DFT results

PET-OMat-S (machine-learned potential) gives TaPtIn (space group F-43m) a longitudinal speed of sound in a polycrystal of 4.170 km/s, a transverse speed of sound in a polycrystal of 2.052 km/s and an elastic Debye temperature of 250.7 K.
MACE-MPA-0 (machine-learned potential) predicts that K2NaP (space group F-43m) has a longitudinal speed of sound in a polycrystal of 3.874 km/s, a transverse speed of sound in a polycrystal of 1.701 km/s and an elastic Debye temperature of 190.9 K.
SevenNet-l3i5 (machine-learned potential) gives CuCdSi (space group No. 216) a longitudinal speed of sound in a polycrystal of 3.918 km/s, a transverse speed of sound in a polycrystal of 1.667 km/s and an elastic Debye temperature of 213.2 K.
PBEsol gives Ta3HfSi2 (space group No. 42) a longitudinal speed of sound in a polycrystal of 5.356 km/s, a transverse speed of sound in a polycrystal of 3.137 km/s and an elastic Debye temperature of 408.4 K.
HSE06 predicts that Sc6As2PSe3 (space group No. 12) has a longitudinal speed of sound in a polycrystal of 6.133 km/s, a transverse speed of sound in a polycrystal of 3.641 km/s and an elastic Debye temperature of 443.1 K.
PBEsol predicts that Bi2InTl3Ba4As2 (space group No. 8) has a longitudinal speed of sound in a polycrystal of 2.736 km/s, a transverse speed of sound in a polycrystal of 1.509 km/s and an elastic Debye temperature of 152.2 K.
PBEsol gives ScGa2Zr3N6 (space group C2/m) a longitudinal speed of sound in a polycrystal of 7.576 km/s, a transverse speed of sound in a polycrystal of 4.303 km/s and an elastic Debye temperature of 635.6 K.
PBEsol gives Os5MnV4 (space group No. 38) a longitudinal speed of sound in a polycrystal of 5.692 km/s, a transverse speed of sound in a polycrystal of 2.988 km/s and an elastic Debye temperature of 420.6 K.
PBEsol gives LiIr2Y2 (space group No. 71) a longitudinal speed of sound in a polycrystal of 3.893 km/s, a transverse speed of sound in a polycrystal of 1.964 km/s and an elastic Debye temperature of 244.4 K.
PBEsol predicts that CuRu (space group No. 38) has a longitudinal speed of sound in a polycrystal of 5.761 km/s, a transverse speed of sound in a polycrystal of 2.828 km/s and an elastic Debye temperature of 407.7 K.
PBEsol predicts that Al2GaMn (space group No. 139) has a longitudinal speed of sound in a polycrystal of 6.323 km/s, a transverse speed of sound in a polycrystal of 3.680 km/s and an elastic Debye temperature of 507.5 K.
MACE-MPA-0 (machine-learned potential) predicts that Fe4RuNb (space group No. 216) has a longitudinal speed of sound in a polycrystal of 5.268 km/s, a transverse speed of sound in a polycrystal of 2.831 km/s and an elastic Debye temperature of 401.2 K.
PBEsol gives Al4B2N4AsP (space group Cm) a longitudinal speed of sound in a polycrystal of 9.294 km/s, a transverse speed of sound in a polycrystal of 5.273 km/s and an elastic Debye temperature of 776.4 K.
PBEsol gives Zn6Pt3CuMg2 (space group No. 44) a longitudinal speed of sound in a polycrystal of 4.349 km/s, a transverse speed of sound in a polycrystal of 2.198 km/s and an elastic Debye temperature of 293.6 K.
PBEsol predicts that ordered BaMg2Se2.5S0.5 (space group No. 5) has a longitudinal speed of sound in a polycrystal of 4.409 km/s, a transverse speed of sound in a polycrystal of 2.464 km/s and an elastic Debye temperature of 278.6 K.
HSE06 predicts that Zr2V2SnGe (space group Imma) has a longitudinal speed of sound in a polycrystal of 5.540 km/s, a transverse speed of sound in a polycrystal of 2.832 km/s and an elastic Debye temperature of 360.1 K.
r2SCAN predicts that coloradoite (mercury telluride) has a longitudinal speed of sound in a polycrystal of 2.754 km/s, a transverse speed of sound in a polycrystal of 1.331 km/s and an elastic Debye temperature of 135.4 K. Measurements on it find a longitudinal speed of sound of 2.76 km/s (298 K) and a Debye temperature of 144 K (sphalerite, 0 K).
HSE06 gives Hf3Ag2AuZn6 (space group Immm) a longitudinal speed of sound in a polycrystal of 3.827 km/s, a transverse speed of sound in a polycrystal of 1.840 km/s and an elastic Debye temperature of 241.2 K.
PBEsol gives CaZnAl (space group Imma) a longitudinal speed of sound in a polycrystal of 5.532 km/s, a transverse speed of sound in a polycrystal of 3.367 km/s and an elastic Debye temperature of 409.1 K.
LDA predicts that PdPt6Mg (space group No. 225) has a longitudinal speed of sound in a polycrystal of 4.494 km/s, a transverse speed of sound in a polycrystal of 2.127 km/s and an elastic Debye temperature of 291.1 K.
PBEsol gives Ni2BaSi2 (space group No. 12) a longitudinal speed of sound in a polycrystal of 4.807 km/s, a transverse speed of sound in a polycrystal of 2.794 km/s and an elastic Debye temperature of 345.6 K.
MACE-MPA-0 (machine-learned potential) gives Zn8PdNi3 (space group No. 221) a longitudinal speed of sound in a polycrystal of 3.784 km/s, a transverse speed of sound in a polycrystal of 1.349 km/s and an elastic Debye temperature of 180.8 K.
HSE12 predicts that Au2PtBa3As3 (space group No. 155) has a longitudinal speed of sound in a polycrystal of 3.540 km/s, a transverse speed of sound in a polycrystal of 1.966 km/s and an elastic Debye temperature of 217.3 K.
r2SCAN gives ordered GdP0.75Sb0.25 (space group No. 65) a longitudinal speed of sound in a polycrystal of 4.639 km/s, a transverse speed of sound in a polycrystal of 2.765 km/s and an elastic Debye temperature of 310.2 K.